First-principles data

Q: What does rev-vdW-DF2//r2SCAN+rVV10 give for the reaction O-H* + SnCl2 → O-SnCl* + HCl (first ligand exchange) on hydroxylated rutile SnO₂(110) with 4.7 on-top OH and 4.7 bridging OH per square nanometre (1.29 nm² cell) (remark: r2SCAN+rVV10 missed its lab check on barriers; a lower path may exist; sensitive to the slab's thickness)?
A: The E_TS relative to separated reactants is -0.28 eV and the reverse activation energy from the adsorbed products is 0.16 eV.

Q: What does r2SCAN on r2SCAN+rVV10 geometries give for the reaction Si-CH3 + H2S → Si-SH + CH4 of one molecule with one Si-CH3 bond in amorphous organosilicate dielectric (SiCOH) averaging 0.33 methyl groups per silicon atom (simulated as Si₃₀C₁₀O₅₅H₃₀) (mean over 3 typical bonds) (remark: barely checked against measurements; the glass is a bond-switching model; probably about 0.2 eV too low, to judge by coupled cluster on molecules; at some sites the saddle has a second imaginary mode)?
A: The E_TS (vs. free gas + empty glass) is 2.62 eV and the barrier to reaction from the molecule's energetically most favourable state beside the bond is 2.78 eV.

Q: What does RPBE//r2SCAN+rVV10 give for the etch step (*N)2(*NH)SiF + HF(g) + HF(g) → (*N)(*NH)SiF2 + *NH + HF(g) (HF breaking the Si-N back bond (to *N), with a second HF as the proton's relay) on amorphous Si₃N₄ functionalized with NH₂ (4.3/nm²) and NH (4.3/nm²) (at the Si that starts bonded to F at 1.61, N at 1.70, N at 1.78 and N at 1.82 Å, whose 1.78 Å bond breaks, 1.16 nm² cell) (remark: r2SCAN+rVV10 missed its lab check on barriers; a higher saddle may lie on the way; its edge-sharing tetrahedra may be unusually reactive; one patch of a glass that a learned potential made; one site of one small amorphous model; the surface is metastable, as it has a lower form)?
A: The TS energy relative to isolated reactants is 0.59 eV and the reverse activation energy relative to the adsorbed products is 1.59 eV.

Task: estimate the r2SCAN on r2SCAN+rVV10 geometries result for the reaction Al-O + H2 → Al-H + H-O of one molecule with one Al-O bond in amorphous LaAlO3 (at one 1.76 Å bond picked for a low transition state, with the attacked Al bonded to 4 O, and the leaving O to 1 Al and 3 La at angles of 84°, 123° and 131° to the bond) (remark: barely checked against measurements; a learned potential made the glass; other bonds change too; probably about 0.2 eV too low, to judge by coupled cluster on molecules; the search is unsure in glasses with a metal; the attacked bond doesn't fully break; a higher saddle may lie on the way).
Answer: E_TS (vs. free gas + empty glass) 1.13 eV

Task: estimate the r2SCAN on r2SCAN+rVV10 geometries result for the reaction Ga-O + H2S → Ga-SH + H-O of one molecule with one Ga-O bond in non-crystalline Ga₂O₃ (mean over 2 typical bonds) (remark: barely checked against measurements; a learned potential made the glass; probably about 0.2 eV too low, to judge by coupled cluster on molecules; the search is unsure in glasses with a metal; many such bonds gave no path; the molecule may have easier ways to react; at some sites the attacked bond doesn't fully break).
Answer: E_TS (vs. free gas + empty glass) 2.76 eV

Task: estimate the r2SCAN+rVV10 result for the reaction Si-C + CH3OH → Si-OCH3 + H-C of one molecule with one Si-C bond in SiBCN (amorphous, 8 at% H, model formula Si₂₈B₂₄N₅₄C₈H₁₀) (at one 1.81 Å bond picked as typical, with the attacked Si bonded to 2 N and 2 C, and the leaving C to 2 B and 2 Si at angles of 81°, 104° and 132° to the bond) (remark: barely checked against measurements; the glass is a bond-switching model; other bonds change too; this glass's gap and easiest reactions may be those of defects; probably about 0.2 eV too low, to judge by coupled cluster on molecules; the attacked bond doesn't fully break).
Answer: E_TS (vs. free gas + empty glass) 2.04 eV and barrier to reaction from the molecule's energetically most favourable state beside the bond 2.89 eV

Q: What does r2SCAN+rVV10 give for the reaction As-As + H2 → As-H + H-As of one molecule with one As-As bond in amorphous As2Se3 (at one 2.54 Å bond picked as typical, with the attacked As bonded to 2 Se and 1 As, and the leaving As to 2 Se and 1 As at angles of 86° and 96° to the bond) (remark: barely checked against measurements; a learned potential made the glass; probably about 0.2 eV too low, to judge by coupled cluster on molecules)?
A: The E_TS (vs. free gas + empty glass) is 1.77 eV and the barrier to reaction from the molecule's energetically most favourable state beside the bond is 1.62 eV.

Q: What does r2SCAN+rVV10 give for the etch step (*Ge)(*Si)(*SiCl)SiCl + Cl(g) → (*Si)(*SiCl)SiCl2 + *Ge• (Cl• breaking the Si-Ge back bond, from the Si side; Ge in place of one of the site's Si neighbours) on Si(100) 2×1 with both atoms of every dimer bearing one Cl (1.18 nm² cell) (remark: this method missed its lab check on barriers; its electronic state is in doubt; other bonds change too; semilocal DFT tends to lower or remove radicals' barriers; the etchant has already bound at the start; the path was followed in a higher electronic state; the saddle may be that of another motion; without the halogen atom's spin-orbit coupling)?
A: The transition state energy with respect to the separated reactants is -0.18 eV.